Calculated properties

U3Sb2As3 (No. 11) | r2SCAN+rVV10 | mass density 9.92 g/cm³ | ΔE vs. competing phases 8 meV per atom | E_coh per atom 4.95 eV per atom | D(E_F) 0.44 per eV per atom
Mg2PN3 (No. 36) | r2SCAN | mass density 3.12 g/cm³ | ΔE vs. competing phases -244 meV per atom | E_coh per atom 4.65 eV per atom
MoO3·2H2O (No. 8) | r2SCAN+D4 | mass density 3.06 g/cm³ | ΔE vs. competing phases 24 meV per atom; vs experimental value: MoO3(H2O)2 (sidwillite, P21/c): density = 3.124 g/cm³
LaTiI6 (R3) | r2SCAN+rVV10 | mass density 4.79 g/cm³ | ΔE vs. competing phases 60 meV per atom | E_coh per atom 3.54 eV per atom